[r2SCAN+rVV10] reconstructed fluorinated rutile TiO2(110) with terminal and bridging F, after replacing 2.6 O per nm² by 2 F each, 1.15 nm² supercell (remark: a rebuilt layer, which a real surface needn't reach; from a provisional projection; sensitive to the slab's thickness): mean ICOHP prior to modification of the retained back-bonds to F and O neighbours, for surface Ti later bound to 1 newly introduced F = -4.24 eV, ICOHP averaged over the intact back bonds from surface Ti carrying 1 added F to its F and O neighbors, after modification = -4.41 eV